DFT results

PET-OMat-S (machine-learned potential) run on V4Ni4SnSi3 [P-43m] finished: longitudinal sound velocity vl (polycrystalline) = 6.400 km/s, polycrystalline transverse sound velocity = 3.464 km/s, Debye temperature derived from elastic moduli = 472.5 K
CHGNet 0.3.0 (machine-learned potential) run on Nb [Im-3m] finished: longitudinal sound velocity vl (polycrystalline) = 4.160 km/s, polycrystalline transverse sound velocity = 1.076 km/s, Debye temperature derived from elastic moduli = 138.3 K; vs experimental value: longitudinal speed of sound 5068 m/s (293 K), transverse speed of sound 2.076 km/s (298 K, quasi-isotropic), Debye temperature 277 K (low-temperature limit)
PBE run on ordered W0.5Mo0.5 [Cmmm] finished: longitudinal sound velocity vl (polycrystalline) = 5.620 km/s, polycrystalline transverse sound velocity = 3.016 km/s, Debye temperature derived from elastic moduli = 398.0 K
PET-OMAD-S (machine-learned potential) run on V6SiAs [Pm-3] finished: longitudinal sound velocity vl (polycrystalline) = 6.841 km/s, polycrystalline transverse sound velocity = 3.775 km/s, Debye temperature derived from elastic moduli = 537.5 K